DFT results

[r²SCAN] SrPd2Sb (Pna21, #33): nearest neighbours (Pd–Sb) = 2.67 Å, nearest neighbours (Sr–Pd) = 3.11 Å
[r²SCAN] Y2CBi (R-3m, #166): states at the Fermi level = 0.28 per eV per atom